Relaxed structures from a DFT study of the recoil ejection of Cl from the surface of hydroxylated monoclinic HfO2(001), with 7.6 bridging OH per nm², then modified (OH replaced by Cl: 0.9 per nm²)

They can include metastable forms, forms that only their symmetry keeps from distorting, and reference structures, such as a clean host or a free molecule. Many lattices were held, and may come from another functional. Learned potentials proposed many of the starting structures, and made any amorphous part.

A slab (1 Cl, 15 H, 32 Hf and 71 O atoms), relaxed in r2SCAN with the first 36 atoms held:
119
Lattice="10.179 0 0 0 10.3684 0 0 0 25.6" pbc="T T F"
H 3.292 1.962 2
H 8.381 1.962 2.001
H 3.289 7.146 2
H 8.379 7.145 2
O 3.831 1.323 2.473
O 8.92 1.323 2.473
O 3.829 6.508 2.472
O 8.919 6.507 2.472
H 0.565 0.193 2.641
H 5.654 0.192 2.641
H 0.564 5.377 2.64
H 5.653 5.374 2.643
O 4.339 3.886 2.775
O 9.429 3.885 2.775
O 4.34 9.069 2.774
O 9.429 9.069 2.774
O 1.188 0.791 3.1
O 6.277 0.791 3.099
O 1.187 5.975 3.099
O 6.276 5.973 3.1
Hf 2.993 4.966 3.691
Hf 8.083 4.966 3.691
Hf 2.994 10.15 3.691
Hf 8.083 10.15 3.691
Hf 5.069 2.405 3.925
Hf 10.159 2.406 3.925
Hf 5.069 7.59 3.924
Hf 10.158 7.59 3.924
O 1.733 3.438 4.218
O 6.823 3.437 4.218
O 1.733 8.621 4.218
O 6.823 8.621 4.218
O 3.591 1.225 5.029
O 8.681 1.225 5.029
O 3.591 6.409 5.028
O 8.681 6.409 5.028
O 4.023 3.89 5.322
O 9.119 3.891 5.308
O 4.028 9.074 5.307
O 9.117 9.073 5.308
O 0.814 1.645 5.827
O 5.905 1.644 5.825
O 0.815 6.827 5.828
O 5.901 6.828 5.832
Hf 2.455 2.771 6.2
Hf 7.548 2.774 6.191
Hf 2.461 7.954 6.192
Hf 7.55 7.953 6.194
Hf 4.702 0.22 6.646
Hf 9.791 0.216 6.647
Hf 4.7 5.406 6.657
Hf 9.796 5.401 6.651
O 1.303 4.26 6.948
O 6.385 4.261 6.938
O 1.298 9.441 6.934
O 6.387 9.441 6.936
O 3.137 1.331 7.58
O 8.224 1.33 7.581
O 3.136 6.516 7.585
O 8.231 6.512 7.587
O 3.616 3.849 7.915
O 8.71 3.841 7.863
O 3.62 9.028 7.866
O 8.709 9.022 7.87
O 0.365 0.903 8.512
O 5.452 0.903 8.515
O 0.37 6.084 8.524
O 5.458 6.093 8.527
Hf 2.052 4.943 8.83
Hf 7.144 4.944 8.807
Hf 2.054 10.133 8.8
Hf 7.142 10.128 8.802
Hf 9.372 2.396 9.244
Hf 4.298 2.39 9.273
Hf 4.293 7.594 9.254
Hf 9.38 7.579 9.261
O 0.873 3.487 9.605
O 5.964 3.487 9.59
O 0.863 8.689 9.605
O 5.953 8.696 9.612
O 2.722 1.278 10.139
O 7.811 1.268 10.143
O 2.745 6.454 10.146
O 7.81 6.454 10.155
O 8.274 3.937 10.415
O 3.17 9.135 10.42
O 8.261 9.12 10.426
O 3.163 3.93 10.538
O 5.011 1.74 11.245
O 10.087 1.744 11.22
O 10.102 6.926 11.245
O 4.996 6.979 11.264
Hf 1.641 2.72 11.522
Hf 6.775 2.756 11.512
Hf 1.671 7.957 11.521
Hf 6.776 7.955 11.531
Hf 3.748 0.208 11.771
Hf 8.836 0.204 11.769
Hf 3.788 5.441 11.779
Hf 8.84 5.394 11.77
O 5.656 4.459 12.173
O 0.503 4.392 12.306
O 0.472 9.577 12.312
O 5.576 9.582 12.323
O 2.31 1.218 12.634
O 7.511 1.304 12.688
H 1.121 5.035 12.721
H 6.242 5.024 12.722
O 2.396 6.489 12.672
O 7.519 6.502 12.696
H 1.111 10.218 12.711
H 6.195 10.19 12.784
O 8.017 3.85 12.957
O 2.926 9.028 12.957
O 8.007 9.045 12.971
H 8.499 3.224 13.507
H 3.429 8.392 13.475
H 8.518 8.405 13.478
Cl 3.114 3.788 13.584
